{"compound": "Sr5LaMg2Ag4", "space_group": "I4/mmm", "method": "SevenNet-l3i5 (machine-learned potential)", "atomic volume [Å³/atom]": 32}
{"compound": "KInS3", "space_group": "Cmc21", "method": "HSE06 hybrid DFT", "calculated smallest valence-to-conduction band gap at the same k-point [eV]": 1.302}